Computed values

r2SCAN gives nitrogen-substituted HfO2 in the antipolar orthorhombic Pbca structure (3.12% of anion sites substituted, compensating vacancies on 1.56% of oxygen sites) (pseudomorphic to the polar phase's (001) plane biaxially strained by 0%, adopting its own minimum-energy orientation, Hf32O61N2 cell) (remark: not checked against measurements) a total energy difference with respect to the Pca2_1 ferroelectric film of -11.7 meV per formula unit.
LDA predicts that the tetragonal (P42/nmc) phase of HfO2 doped with Gd on 6.25% of cation sites, with 1.56% of the O sites vacant for charge compensation (in-plane lattice fixed to the polar phase's (001) plane at -1% biaxial strain, most stable orientation of this phase, one Hf30Gd2O63 special quasirandom structure) (remark: the same calculation in r2SCAN+rVV10 missed its lab check; the tetragonal cell is distorted, and is tetragonal only on average) has a total energy difference with respect to the Pca2_1 ferroelectric film of 30.7 meV per formula unit.
LDA predicts that La:ZrO2 in the antipolar Pbca phase, 6.25 cation% La, with compensating V_O on 1.56% of O sites (in-plane lattice fixed to the polar phase's (111) plane at +2% biaxial strain, most stable orientation of this phase, one Zr30La2O63 special quasirandom structure) (remark: not checked against measurements) has a total energy difference with respect to the Pca2_1 ferroelectric film of -6.5 meV per formula unit.
r2SCAN+rVV10 predicts that monoclinic P21/c HfO2 doped with 12.5% Ti on the cation sites (in-plane lattice fixed to the polar phase's (001) plane at +2% biaxial strain, most stable orientation of this phase, one Hf28Ti4O64 special quasirandom structure) (remark: not checked against measurements) has a total energy difference with respect to the Pca2_1 ferroelectric film of -74.7 meV per formula unit.